Computed values

compound  space group  system  method  remark  result
tetragonal perovskite BaO3Ti  -  arsenic interstitial (As(i))  HSE06  the perfect host is probably unstable at 0 K; a lower state may be missing; a charge may not be stable; this method missed its lab check on levels  zero-phonon line for electron capture in charge state +4 2.15 eV; relaxation energy E_rel (electron capture, initial charge +4) 1.42 eV; average phonon energy ⟨ħω⟩ for electron trapping at a defect of charge +4 71 meV; Huang–Rhys factor (lower bound) for electron capture in the +4 charge state 20.1; classical electron capture barrier for charge state +4 0.09 eV
ferroelectric LiO3Ta  -  substitutional gadolinium on the lithium site (GdLi)  DD-RSH-CAM  -  0–0 transition energy for hole capture starting from charge state +1 6.21 eV; d_FC (hole capture, initial charge state +1) 0.82 eV; mean phonon energy E_ph for capture of a hole by the +1 charge state 91 meV; lower bound on the Huang–Rhys factor S for hole capture in charge state +1 9.0; classical barrier for nonradiative hole capture in charge state +1 8.85 eV; peak emission energy E_em for hole capture at charge +1 (if radiative) 5.39 eV
4H-CSi  No. 186  substitutional titanium on the carbon site (TiC), on the 2b site with 4 Si neighbours at a mean 1.88 Å  DD-RSH-CAM  this method missed its lab check on levels  0–0 transition energy for hole capture starting from charge state +1 1.67 eV; d_FC (hole capture, initial charge state +1) 0.32 eV; mean phonon energy E_ph for capture of a hole by the +1 charge state 82 meV; lower bound on the Huang–Rhys factor S for hole capture in charge state +1 3.9; classical barrier for nonradiative hole capture in charge state +1 1.44 eV; peak emission energy E_em for hole capture at charge +1 (if radiative) 1.35 eV
Al3N4Y  No. 8  boron interstitial (B(i)), an ordered alloy  DD-RSH-CAM  a lower state may be missing; a charge may not be stable; this method missed its lab check on levels  0–0 transition energy for hole capture starting from charge state 0 3.66 eV; d_FC (hole capture, initial charge state 0) 1.25 eV; mean phonon energy E_ph for capture of a hole by the 0 charge state 86 meV; classical barrier for nonradiative hole capture in charge state 0 1.16 eV; peak emission energy E_em for hole capture at charge 0 (if radiative) 2.41 eV; luminescence band width at 300 K for capture of a hole by the defect with charge 0 0.80 eV